Calculated properties

Within HSE06 on r2SCAN geometries, 4H-SiC (P63mc) with a substitutional V concentration of 3.0×10²¹/cm³ (6.25% of Si lattice sites) (periodic array of neutral dopants, site beside 4 C (quasi-cubic), at the undoped r2SCAN lattice, no spin-orbit coupling) (remark: not checked against measurements) is found to have a calculated Ē(lowest majority-spin V d gap level) − E_VBM of 1.51 eV, a calculated bottom of the lowest majority-spin V d level in the gap (above the valence band edge) of 1.45 eV, a calculated top of the lowest majority-spin vanadium d state in the gap, referenced to the valence band top of 1.63 eV, a filling of the lowest in-gap V d level (majority spin) of 90 % and a share on V of the lowest majority-spin V d level in the gap of 82 %.